With r2SCAN+rVV10, we obtain for LaInBi [P4/nmm] a magnetic moment of 0.00 Bohr magnetons per atom.
Calculations on TaMoSi2N5 [P-6m2] with r2SCAN yield a magnetic moment of 0.00 Bohr magnetons per atom.
With r2SCAN+rVV10, we obtain for La4Si2PO8Cl [Pnma, #62] a magnetic moment of 0.00 Bohr magnetons per atom.
With r2SCAN+rVV10, we obtain for Ir3AuBi8 [R-3] a magnetic moment of 0.00 Bohr magnetons per atom.
With r2SCAN+rVV10, we obtain for Cs2GaBTe5 [P-1, #2] a magnetic moment of 0.00 Bohr magnetons per atom.
With r2SCAN, we obtain for CrFe2Co4Pt9 [P4/mmm, #123] (remark: the magnetic order is undecided) a magnetic moment of 0.88 Bohr magnetons per atom.
Calculations on Hf8Tl2Al2N5 [P-3m1, #164] with r2SCAN yield a magnetic moment of 0.00 Bohr magnetons per atom.
Calculations on La2AgPO2 [P3m1, #156] with r2SCAN yield a magnetic moment of 0.00 Bohr magnetons per atom.
Calculations on Ba10Ni5Ta4O30 [R-3m, #166] with r2SCAN+U yield a magnetic moment of 0.00 Bohr magnetons per atom.
Calculations on Na3SbBr6 [P21/c, #14] with r2SCAN+rVV10 yield a magnetic moment of 0.00 Bohr magnetons per atom.
Calculations on BaSrPd2B2N2 [P4/nmm, #129] with r2SCAN yield a magnetic moment of 0.00 Bohr magnetons per atom.
With r2SCAN, we obtain for Sc4CoRu3 [I4/mmm, #139] a magnetic moment of 0.00 Bohr magnetons per atom.
With r2SCAN, we obtain for WGaB [Cmcm] a magnetic moment of 0.00 Bohr magnetons per atom.
With r2SCAN, we obtain for Co4IrPt4 [Cmmm, #65] a magnetic moment of 1.20 Bohr magnetons per atom.
Calculations on Fe5Ga2Sb2 [P42/m, #84] with r2SCAN yield a magnetic moment of 1.38 Bohr magnetons per atom.
Calculations on B3C3N2 [P-6m2, #187] with r2SCAN yield a magnetic moment of 0.00 Bohr magnetons per atom.